DFT results

We ran r2SCAN+rVV10 on an N atom (in H6NSi3; bonded to 3 Si, and to Pd of the surface) of reacted trisilylamine (split into H6NSi3 (on Pd) and 3 × H (on Pd)) on clean Pd(111) (coverage 0.95 per nm²) (remark: other products may be lower) and found that its minimum bond distance r_min(N–Si) is 1.79 Å, its longest N–Si bond is 1.80 Å, its N–Pd bond length to the surface is 2.30 Å and its height z (z = 0 at the top heavy atom of the adsorbate-free surface) is 2.2 Å.